First-principles data

KGaI2 (space group Cm, No. 8) by r2SCAN+rVV10 → first-neighbor distance r(Ga–I) 3.06 Å, first-neighbor distance r(K–I) 3.40 Å
Sr2Y2Cu2O7 (space group Ima2, No. 46) by r2SCAN+U → first-neighbor distance r(Cu–O) 1.91 Å, first-neighbor distance r(Y–O) 2.15 Å, first-neighbor distance r(Sr–O) 2.59 Å
Ag3MnF8 (space group C222) by r2SCAN+U → first-neighbor distance r(Mn–F) 1.81 Å, first-neighbor distance r(Ag–F) 2.15 Å
BaMn(BO3)2 (space group R-3, No. 148) by r2SCAN+U → first-neighbor distance r(B–O) 1.38 Å, first-neighbor distance r(Mn–O) 1.90 Å, first-neighbor distance r(Ba–O) 2.70 Å
La2Pd2Bi (space group P4/mbm, No. 127) by r2SCAN+rVV10 → minimum Pd–Pd interatomic distance 2.72 Å, first-neighbor distance r(La–Pd) 2.99 Å, first-neighbor distance r(Pd–Bi) 3.10 Å
Sr3Mg5Zn6 (space group Immm, No. 71) by DFT (r2SCAN) → minimum Zn–Zn interatomic distance 2.64 Å, first-neighbor distance r(Mg–Zn) 2.73 Å, first-neighbor distance r(Sr–Zn) 3.38 Å, first-neighbor distance r(Sr–Mg) 3.39 Å
NH4HS2O7 (space group P21/c, No. 14) by r2SCAN+rVV10 → first-neighbor distance r(H–O) 1.02 Å, first-neighbor distance r(N–H) 1.02 Å, first-neighbor distance r(S–O) 1.42 Å
CoNi9Cu2 (space group P4/mmm, No. 123) by DFT (r2SCAN) → first-neighbor distance r(Co–Ni) 2.45 Å, minimum Ni–Ni interatomic distance 2.45 Å, first-neighbor distance r(Ni–Cu) 2.47 Å